{"compound": "amorphous mixed oxide of indium, gallium and zinc in the atomic proportions 1:1:2", "system": "In atom (bonded to 6 O; 3.50 Å from the defect) at interstitial H (charge -1; as a hydroxyl; nearest metals Zn at 2.4 Å, Zn at 2.4 Å, Zn at 2.5 Å, Ga at 2.8 Å and In at 3.0 Å)", "method": "DFT (r2SCAN)", "remark": "not checked against measurements; a learned potential made the glass; it may ionize in a larger cell; metals trap two of the electrons, and in HSE06 such forms are almost never as stable as charge +1; without the cell's charged background, about 0.2 eV higher per unit of positive charge; with the core hole its sign may differ", "initial-state In 1s binding-energy shift (relative to its element's mean in the defect-free film) [eV]": -0.62, "initial-state In 1s binding-energy shift (relative to the same atom without the defect) [eV]": 0.02}
{"compound": "perovskite cell of 8 SrTiO3 units with 6 of its strontium atoms replaced by barium", "system": "Cm (No. 8), single SQS cell at zero stress, a ≤ b ≤ c in the pseudocubic setting", "method": "DFT (LDA)", "remark": "not checked against measurements", "lattice constant a [Å]": 3.920, "lattice constant b [Å]": 3.926, "lattice constant c [Å]": 3.926, "volume per formula unit [Å³]": 60.43, "mean bond angle at the anions that join octahedra [degrees]": 175.0, "largest deviation of a cell angle from 90° [degrees]": 0.1}
{"compound": "GaN", "space_group": "P63mc", "system": "wurtzite structure, in shear on (11-22) along [-1-123], other stresses relaxed", "method": "DFT (r2SCAN)", "true shear stress (at 21% shear strain) [GPa]": 20.0, "true shear stress (at 24.5% shear strain) [GPa]": 21.0, "true shear stress (at 28% shear strain) [GPa]": 21.2, "true shear stress (at 29.8% shear strain) [GPa]": 20.9, "true shear stress (at 31.5% shear strain) [GPa]": 20.3}
{"compound": "ZrO2 with an amorphous structure", "system": "reaction Zr-O + NH3 → Zr-NH2 + H-O of one molecule with one Zr-O bond, average of 3 typical bonds", "method": "PBE0-D3(BJ) on r2SCAN+rVV10 geometries", "remark": "the same calculation in r2SCAN+rVV10 missed its lab check on reaction energies; a learned potential made the glass; the search is unsure in glasses with a metal; at some sites the attacked bond doesn't fully break; at some sites it includes a lasting rearrangement of the glass", "reaction energy (from the free gas and the empty glass, negative if favourable) [eV]": 1.60}